First-principles data

Formula, System, Theory, Remark, Energy of the saddle point relative to the starting site (without zero-point energy) [eV]
outdiffusion of atomic sulfur at the silicon/titanium-terminated TiSi(210) surface, "axes b < c < a, 1.0 S atoms/nm², from its most stable site 2.15 to 4.3 Å deep to that up to 2.15 Å deep", rev-vdW-DF2, "not checked against measurements; metastable, as a structure with a displaced host atom lies over 1 eV lower; the saddle leads to a state with a displaced host atom; not the effective barrier, as the route passes a lower minimum that would trap the atom", 0.60
H migration toward the interior of θ-CuAl2 at its Al-terminated (001) surface, "the most weakly bound atom of an adsorbed layer of 9.6 H atoms/nm² (7 per cell), with the others left on the surface, from its most stable site up to 2.15 Å deep to that 2.15 to 5 Å deep", RPBE on rescaled rev-vdW-DF2 geometries, "not checked against measurements; a lower minimum on the outer side makes the barrier from there higher; the saddle leads to a state with another adatom moved; not the effective barrier, as the route passes a lower minimum that would trap the atom", 0.47
Si out-diffusion at the N-terminated ε-TaN(10-11) surface, "1.2 Si atoms/nm², from its most stable site 2.15 to 4.3 Å deep to that on the surface", rev-vdW-DF2, "not checked against measurements; a host atom moved far off its site; metastable, as a structure with a displaced host atom lies over 1 eV lower; the saddle leads to a state with a displaced host atom; not the effective barrier, as the route passes a lower minimum that would trap the atom", 0.74
outdiffusion of atomic chlorine at the cobalt/silicon-terminated CoSi2(110) surface, "1.2 Cl atoms/nm², from its most stable site 2.15 to 4.3 Å deep to that up to 2.15 Å deep", BEEF-vdW on rescaled rev-vdW-DF2 geometries, "not checked against measurements; metastable, as a structure with a displaced host atom lies over 1 eV lower; a lower route may have been missed; the saddle leads to a state with a displaced host atom; not the effective barrier, as the route passes a lower minimum that would trap the atom", 0.56
outward diffusion of O at the Rh(100) surface, "the most weakly bound atom of an adsorbed layer of 10.4 O atoms/nm² (6 per cell), with the others left on the surface, from its most stable site 2.15 to 4.3 Å deep to that up to 2.15 Å deep", rev-vdW-DF2, "not checked against measurements; the layer reconstructs the surface, and other reconstructions may be lower; not the effective barrier, as the route passes a lower minimum that would trap the atom", 1.20